Calculated properties

Compound, System, Functional, Remark, Quadrupole coupling C_Q of ¹⁷O [MHz]
amorphous ternary oxide containing gallium and zinc in a mole ratio of 1 to 2, "O atom (bonded to 1 Ga and 2 Zn at 1.84 to 1.99 Å), quenched structure 1, no defects", r2SCAN with semicore states, such values missed their lab check; a learned potential made the glass, 3.54